Calculated properties

## oxygen adsorbed on Re(0001) strained by +3%
PET-MAD (a learned potential) results
energy of adsorption of oxygen at 1/4 ML surface coverage: -5.16 eV
differential E<sub>ad</sub> of O (θ from 1/4 to 1/2 ML): -4.92 eV
differential adsorption energy of oxygen on going from 1/2 to 1 monolayer: -3.98 eV
perpendicular O vibrational frequency at 1/4 ML: 526 cm⁻¹

## S impurity occupying the Si site with 1 Ti, 3 Ge and 1 Si neighbours at the interface between Si<sub>0.5</sub>Ge<sub>0.5</sub> and amorphous Ti<sub>0.50</sub>(Si,Ge)0.50 (plane 2, site 6, wide sample 1)
PET-MAD (a learned potential, unrelaxed) results
E<sub>seg</sub> (bulk → site): -1.07 eV